Calculated properties

When YAlN2 in C2/m is calculated with r2SCAN, the cell volume per atom is 12.0 Å³ per atom. When hexagonal Cu₂InGaO₄ in #187 is calculated with LDA, the cell volume per atom is 11.9 Å³ per atom. We ran HSE06 on tetragonal Zn₅CrNi₂O₈ in #123 and found that its net magnetic moment μ is 0.47 Bohr magnetons per atom. When triclinic TaVTi₂Se₈ in #2 (on the lattice of TaVSn2Se8) is calculated with PBEsol+DMFT, the computed band gap is 0.00 eV. When hexagonal Ni₃O in #182 is calculated with PBEsol, the net magnetic moment μ is 0.23 Bohr magnetons per atom. When In3Al2As5 in R3m is calculated with r2SCAN-L, the onset energy of strong light absorption (abs. coeff. 10/μm) is 2.110 eV, the R at 589 nm is 36.70 %, the refractive index at 589 nm is 4.018, the extinction coefficient at 589 nm is 0.459, the refractive index at 193 nm is 1.113 and the extinction coefficient at 193 nm is 2.436. We ran HSE06 on tetragonal KLaBr₄ in #123 and found that its computed band gap is 4.12 eV. When tetragonal Ti₂TaNb₅ in #131 is calculated with PBEsol, the density of states N(E) averaged over approximately E_F ± 0.4 eV is 1.544 states/eV per atom.